We ran r2SCAN+rVV10 on BaHfN2(001) covered by Ge(100) and found that its W_sep is 2.14 J/m^2, its shortest distance across the interface is 1.97 Å and its interface dipole barrier is 4.09 eV. When ZnSb2O6(101) covered by FeSe2(010) is calculated with r2SCAN+rVV10, the W_sep is 1.07 J/m^2, the shortest distance across the interface is 2.05 Å and the interface dipole barrier is -0.797 eV. When Co2MnSn(100) covered by Ag(100), lattice match 2 is calculated with r2SCAN+rVV10, the W_sep is 3.32 J/m^2, the shortest distance across the interface is 2.66 Å and the contact potential difference Φ(Ag) − Φ(Co2MnSn) is 0.0481 eV. We ran r2SCAN+rVV10 on Fm-3m VH2(110) on P42/mnm GeO2(110) (remark: this method failed a lab check: work of separation) and found that its W_sep is 1.86 J/m^2. We ran r2SCAN+rVV10 on AgInS2(101) covered by LiCl(100) and found that its W_sep is 0.252 J/m^2, its shortest distance across the interface is 2.49 Å and its interface dipole barrier is -1.20 eV. When Bi2Se3O10(100) covered by RbNdO2(10-14) is calculated with r2SCAN+rVV10, the W_sep is 1.05 J/m^2, the shortest distance across the interface is 1.77 Å and the interface dipole barrier is -3.44 eV. When TaN(10-10) [P-6m2] covered by Ta(100) is calculated with r2SCAN+rVV10, the W_sep is 3.93 J/m^2, the shortest distance across the interface is 2.07 Å and the contact potential difference Φ(Ta) − Φ(TaN) is -1.38 eV. When CdCl2(0001) covered by PtS(101) is calculated with r2SCAN+rVV10, the W_sep is 0.236 J/m^2, the shortest distance across the interface is 3.39 Å and the interface dipole barrier is 0.115 eV. We ran r2SCAN+rVV10 on ZnGeP2(101) covered by TiSe2(0001) (remark: this method failed a lab check: work of separation) and found that its W_sep is 0.451 J/m^2. We ran r2SCAN+rVV10 on ZrTe5(010) covered by Ta2AlC(0001) and found that its W_sep is 2.07 J/m^2, its shortest distance across the interface is 2.70 Å and its contact potential difference Φ(Ta2AlC) − Φ(ZrTe5) is 0.689 eV. When MgS(100) covered by RbBr(100) is calculated with r2SCAN+rVV10, the W_sep is 0.240 J/m^2, the shortest distance across the interface is 2.85 Å and the interface dipole barrier is -0.887 eV. We ran r2SCAN+rVV10 on KCuO2(110) covered by ZnO(10-10) and found that its W_sep is 0.908 J/m^2, its shortest distance across the interface is 2.12 Å and its interface dipole barrier is 3.28 eV. When FePd(100) covered by TiSi2(010) [Cmcm] is calculated with r2SCAN+rVV10, the W_sep is 3.81 J/m^2, the shortest distance across the interface is 2.33 Å and the contact potential difference Φ(TiSi2) − Φ(FePd) is -0.314 eV. When P63/mmc Zr(0001) on P-62m Pd2Si(0001) is calculated with r2SCAN+rVV10, the W_sep is 4.17 J/m^2, the shortest distance across the interface is 2.76 Å and the contact potential difference Φ(Zr) − Φ(Pd2Si) is -0.143 eV. When Pr2O2Te(101) covered by rhombohedral InSe(0001) is calculated with r2SCAN+rVV10, the W_sep is 0.374 J/m^2, the shortest distance across the interface is 3.25 Å and the interface dipole barrier is 0.880 eV. When TiC(100) covered by MnGa(001) is calculated with r2SCAN+rVV10, the W_sep is 2.96 J/m^2, the shortest distance across the interface is 2.04 Å and the contact potential difference Φ(MnGa) − Φ(TiC) is -0.428 eV.